## interfacial In dangling bond backed by two P and one O, with F added, in HfO<sub>2</sub> on In-terminated InP(001), 1.0 Å inside InP from interface 2, where its bottom cation-terminated (001) surface meets HfO<sub>2</sub>
TASK results
remark: one site in one model; one charge is only metastable; a lower structure may be missing; the passivant also bonds to other atoms; its depth differs with its charge; the same calculation in HSE06 missed its lab check
+1/0 CTL relative to the InP VBM: -1.05 eV

## P on In's site near the interface of Al2O3 on In-terminated InP(001), 8.6 Å into the InP from interface 2, the lower cation-terminated (001) face of InP against Al2O3, at a site bonded to 4 P
TASK results
remark: one site in one model; the same calculation in HSE06 missed its lab check
+1/0 CTL relative to the InP VBM: 0.80 eV
0/-1 CTL relative to the InP VBM: 1.75 eV